rutile stannic oxide in P42/mnm, Cd atom occupying a Sn lattice site, charge 0, spin 1, about D2h symmetry, nucleus: Sn with 6 O at 2.06 Å, 3.72 Å from the atom with the most spin, mean of 4 alike by PBEsol on HSE06 geometries (remark: the isotropic part lacks core polarization) => a_iso(¹¹⁹Sn) 10.3 MHz, ¹¹⁹Sn dipolar hyperfine coupling T (A∥ = a_iso + 2T) -0.25 MHz